* orthorhombic yttrium silicide Y₈Si₁₁ (Imm2, orthorhombic): r2SCAN Re εr at 633 nm wavelength 0.34, imaginary part of the dielectric function at 633 nm 23
* hexagonal indium molybdenum telluride InMo₃Te₃ (P6₃/m, hexagonal): r2SCAN+rVV10 Re εr at 633 nm wavelength 22, imaginary part of the dielectric function at 633 nm 18
* orthorhombic intermetallic CaLaRh₂Al (Imm2, orthorhombic): r2SCAN Re εr at 633 nm wavelength 0.53, imaginary part of the dielectric function at 633 nm 13
* BaIn2Al2 (P4/nmm): r2SCAN Re εr at 633 nm wavelength 2.2, imaginary part of the dielectric function at 633 nm 30
* BaAuZn11 (C2/m): r2SCAN Re εr at 633 nm wavelength -19, imaginary part of the dielectric function at 633 nm 28
* orthorhombic intermetallic Rh₃PdGa₂ (Pmc2₁, orthorhombic): r2SCAN Re εr at 633 nm wavelength -10, imaginary part of the dielectric function at 633 nm 27
* orthorhombic intermetallic BaCuIn₄ (Cmcm, orthorhombic): r2SCAN Re εr at 633 nm wavelength -17, imaginary part of the dielectric function at 633 nm 20
* Hf2Mn3Ge (R-3m): r2SCAN Re εr at 633 nm wavelength -1.2, imaginary part of the dielectric function at 633 nm 22
* monoclinic niobium tungsten boride Nb₂W₃B₂ (C2/m, monoclinic): r2SCAN Re εr at 633 nm wavelength 0.79, imaginary part of the dielectric function at 633 nm 26
* orthorhombic zirconium nickel arsenide ZrNiAs (Pnma, orthorhombic): r2SCAN Re εr at 633 nm wavelength 5.7, imaginary part of the dielectric function at 633 nm 20
* tetragonal strontium magnesium antimonide SrMgSb₂ (P4/nmm, tetragonal): r2SCAN+rVV10 Re εr at 633 nm wavelength 5.5, imaginary part of the dielectric function at 633 nm 2.5
* hexagonal intermetallic ScZnGa (P6̄m2, hexagonal): r2SCAN Re εr at 633 nm wavelength -0.13, imaginary part of the dielectric function at 633 nm 14
* Zr3ZnIn (P21/m): r2SCAN Re εr at 633 nm wavelength 2.5, imaginary part of the dielectric function at 633 nm 20
* Sr2MgZn4Si3 (P-4m2): r2SCAN Re εr at 633 nm wavelength 10, imaginary part of the dielectric function at 633 nm 22
* orthorhombic tantalum iron boride Ta₂FeB₂ (Immm, orthorhombic): r2SCAN Re εr at 633 nm wavelength 2.8, imaginary part of the dielectric function at 633 nm 18
* Sc2ZrAl (I-4m2): r2SCAN Re εr at 633 nm wavelength -3.1, imaginary part of the dielectric function at 633 nm 25
* Ca2RhCu3 (R-3m): r2SCAN Re εr at 633 nm wavelength -8.4, imaginary part of the dielectric function at 633 nm 23
* orthorhombic ordered SrGa₀.₇₅Al₀.₂₅ (Pmm2, orthorhombic): r2SCAN Re εr at 633 nm wavelength -0.12, imaginary part of the dielectric function at 633 nm 11
* Rh2Ge (Fm-3m): r2SCAN Re εr at 633 nm wavelength -7.3, imaginary part of the dielectric function at 633 nm 9.9
* tetragonal intermetallic NbAgAu (P4/nmm, tetragonal): r2SCAN Re εr at 633 nm wavelength -7.0, imaginary part of the dielectric function at 633 nm 23
* monoclinic intermetallic Sc₂Zn₃Ga₂ (C2/m, monoclinic): r2SCAN Re εr at 633 nm wavelength 2.6, imaginary part of the dielectric function at 633 nm 20
* trigonal intermetallic Ag₂Au₉Zn₄ (P3̄m1, trigonal): r2SCAN Re εr at 633 nm wavelength -20, imaginary part of the dielectric function at 633 nm 9.3
* tetragonal magnesium platinum bismuth phosphide MgPt₇Bi₂P₂ (I4/mmm, tetragonal): r2SCAN Re εr at 633 nm wavelength -6.9, imaginary part of the dielectric function at 633 nm 32
* tetragonal intermetallic HfFePt₂ (I4/mmm, tetragonal): r2SCAN Re εr at 633 nm wavelength 6.2, imaginary part of the dielectric function at 633 nm 26
* orthorhombic Cu₃GeS₄ (Pmn2₁, orthorhombic): r2SCAN Re εr at 633 nm wavelength 6.1, imaginary part of the dielectric function at 633 nm 0.67
* Sc3Cu4Ga4 (Immm): r2SCAN Re εr at 633 nm wavelength -2.8, imaginary part of the dielectric function at 633 nm 17
* monoclinic intermetallic CuZn₂In (P2₁/m, monoclinic): r2SCAN Re εr at 633 nm wavelength -29, imaginary part of the dielectric function at 633 nm 31
* monoclinic intermetallic Ca₃Au₂Sn₄ (C2/m, monoclinic): r2SCAN Re εr at 633 nm wavelength -1.1, imaginary part of the dielectric function at 633 nm 27
* orthorhombic intermetallic Sr₂Ag₄In₅ (Fmmm, orthorhombic): r2SCAN Re εr at 633 nm wavelength -9.6, imaginary part of the dielectric function at 633 nm 14
* trigonal calcium palladium zinc arsenide Ca₃Pd₂Zn₂As₄ (P3̄m1, trigonal): r2SCAN Re εr at 633 nm wavelength 12, imaginary part of the dielectric function at 633 nm 5.8
* rhombohedral P₃SZr₄ (R3̄m, rhombohedral): r2SCAN Re εr at 633 nm wavelength -6.0, imaginary part of the dielectric function at 633 nm 11
* tetragonal intermetallic Hf₃TcRu₂ (P4/mmm, tetragonal): r2SCAN Re εr at 633 nm wavelength 10, imaginary part of the dielectric function at 633 nm 23